CoBe3 [P4/mmm], (101) face | r2SCAN meta-GGA | surface energy γ 2.60 J/m²
Fe5Ga2Si [C2/m], elements: metals | r2SCAN meta-GGA | E_form of the lowest-energy stoichiometric antisite pair -0.23 eV
AcCoC2 [Amm2], neutral V_C, μ_C at the C-rich limit | r2SCAN meta-GGA | formation enthalpy 1.29 eV
magnesium dodecaboride [Fm-3m], (210) face | r2SCAN meta-GGA (remark: perhaps lowered by a distortion) | surface energy γ 2.32 J/m²
cubic Pt3Al, (111) face | RPA, on RPBE's structures | H adsorption energy (RPA) -0.61 eV | adsorption energy of CO in the random phase approximation -1.43 eV | E_ads(H) − E_ads(CO) (RPA) 0.82 eV
HgCdAsCl [Pmma] | r²SCAN+rVV10 | calculated band gap Eg 1.51 eV
La4NiSi5O18 [Pm] | r2SCAN meta-GGA | shear modulus G 28 GPa | Young's modulus (Y) 72 GPa
mercury(II) molybdate [I41/a], (112) face | r2SCAN meta-GGA | surface energy γ 0.41 J/m²
gold, face: (1 1 1) | RPBE (remark: on (111)) | E_pzc from RPBE 0.29 V | EDL capacitance calculated with the RPBE functional 13.4 μF/cm²
Ho3SnSe2 [P-3m1], (01-12) surface | r²SCAN+rVV10 | surface energy γ 0.75 J/m²
Cu2ZnGeTeSe3 [Cm] | r²SCAN+rVV10 | mass per unit volume 5.75 g/cm³ | E_compound − E_competing phases 29 meV per atom | cohesive energy 3.43 eV/atom
Ta2W5Mo5 [C2/m] | r2SCAN meta-GGA | volume per atom 16.1 Å³ per atom
YTa3N6 [Pmc21] | r2SCAN meta-GGA | calculated band gap Eg 0.00 eV
GdBiO3 [R-3] | r2SCAN meta-GGA | maximum on-site magnetic moment 6.85 Bohr magnetons | μ_0M_s 0.00 T | energy change from FM to the most stable non-FM ordering -3 meV per magnetic atom
MgZnSn [F-43m], (310) surface | r2SCAN meta-GGA | surface energy γ 0.83 J/m²
Ba2Sb3 [P21/c] | HSE06 hybrid DFT | calculated band gap Eg 0.70 eV